Computed values

Task: estimate the LAK on r2SCAN geometries result for a Zn atom (bonded to 4 O at 1.90 to 2.12 Å) in non-crystalline Ga-Zn oxide of metal composition Ga:Zn = 1:5 (defect-free, melt-quenched sample 5) (remark: such values missed their lab check; a learned potential made the glass).
Answer: C_Q (e²qQ/h) of ⁶⁷Zn 24.3 MHz